Simulation summary

Calculations on P substituting for N (site 2 of 2) in Nb4CN2 (I-4m2) (1 in 10) with r²SCAN yield a substitution energy of 2.88 eV.
Calculations on a N atom occupying an O lattice site (next to 2 Cd and 4 Mg) in CdMg₂O₄Zn (P4/mmm) (1 of 16 replaced) with r²SCAN yield a substitution energy of 4.80 eV.
With PBE, we obtain for a Fe atom occupying a vanadium lattice site in AlB2-type vanadium diboride (1 of 8 replaced) a substitution energy of 2.26 eV.
Calculations on Ge substituting for C (next to 4 Ta and 2 Zr) in ZrTa4C5 (I4/m) (1 in 15) with PBE (remark: doubtful: it includes the strain energy of another functional's geometry) yield a substitution energy of 4.15 eV.
Calculations on a Mn atom occupying a Re lattice site in ReW₆ (P-1) (1 of 4 replaced) with SevenNet-0 (machine-learned potential) yield a substitution energy of -0.02 eV.
With MACE-MPA-0 (machine-learned potential), we obtain for a Zn atom occupying an Al lattice site in wurtzite aluminum nitride (1 of 24 replaced) a substitution energy of 3.08 eV.
Calculations on a Te atom occupying a Sb lattice site in Al₅As₄Sb (I-4) (1 of 4 replaced) with PBEsol (remark: doubtful: it includes the strain energy of another functional's geometry) yield a substitution energy of 0.38 eV.
Calculations on Pb at a substitutional site in molybdenum (Im-3m) (1 of 32 replaced) with PET-OMAD-S (machine-learned potential) yield a substitution energy of 2.27 eV.
Calculations on a Zr atom occupying a Ti lattice site in HfN₃Ti₂ (P-3m1) (1 of 8 replaced) with PBEsol yield a substitution energy of 0.18 eV.
Calculations on a vanadium atom occupying a Ti lattice site in HfSi₂Ti (R-3m) (1 of 8 replaced) with PBEsol yield a substitution energy of 0.97 eV.
Calculations on Zn substituting for Ga in GaAlAsBi (R3m) (1 in 7) with PBEsol yield a substitution energy of 0.14 eV.
Calculations on a Cd atom occupying a Na lattice site in AuNa₂ (I4/mcm) (1 of 16 replaced) with MACE-MPA-0 (machine-learned potential) yield a substitution energy of 0.05 eV.
With PET-OMat-S (machine-learned potential), we obtain for a Sn atom occupying a Na lattice site in NaCl-type sodium hydride (1 of 16 replaced) a substitution energy of 2.78 eV.
Calculations on a Ge atom occupying a Pb lattice site (site 1 of 4) in Pb₆S₅Se (P2/m) (1 of 12 replaced) with r²SCAN yield a substitution energy of 1.17 eV.
With PBE, we obtain for an Ag atom occupying a Pb lattice site in B1 lead(II) telluride (1 of 16 replaced) (remark: doubtful) a substitution energy of 1.34 eV.
Calculations on Ta substituting for Hf in TiHfCN (R3m) (1 in 7) with TPSS (remark: doubtful: it includes the strain energy of another functional's geometry) yield a substitution energy of 1.03 eV.
Calculations on a Sn atom occupying a Mn lattice site in MnO₄V (Cmmm) (1 of 4 replaced) with LDA (remark: doubtful) yield a substitution energy of 0.55 eV.
Calculations on a Mg atom occupying an In lattice site in Ni3Sn-type InTi₃ (1 of 6 replaced) with PBEsol yield a substitution energy of 1.37 eV.
Calculations on a Sb atom occupying a Co lattice site in cobalt chromite (I4₁/amd) (1 of 4 replaced) with r²SCAN (remark: doubtful) yield a substitution energy of 3.21 eV.
Calculations on a Pb atom occupying an Al lattice site in AlBN₂ (P-4m2) (1 of 8 replaced) with LDA (remark: doubtful: it includes the strain energy of another functional's geometry) yield a substitution energy of 8.55 eV.
With MACE-MPA-0 (machine-learned potential), we obtain for a P atom occupying a C lattice site (site 1 of 3) in C₃Ta₄ (R3m) (1 of 12 replaced) a substitution energy of 1.53 eV.
With vdW-DF-cx, we obtain for a P atom occupying a Se lattice site (site 2 of 2) in CdS₃Se₂Zn₄ (Cm) (1 of 6 replaced) (remark: doubtful) a substitution energy of 1.71 eV.
With PBEsol, we obtain for a Se atom occupying a S lattice site (next to 1 Nb and 2 Ta) in a sheet of NbS₈Ta₃ (1 of 24 replaced) a substitution energy of 0.42 eV.
Calculations on a Pb atom occupying an Al lattice site (site 1 of 4) in Al₇GaN₈ (Cmmm) (1 of 14 replaced) with r²SCAN (remark: doubtful: it includes the strain energy of another functional's geometry) yield a substitution energy of 9.71 eV.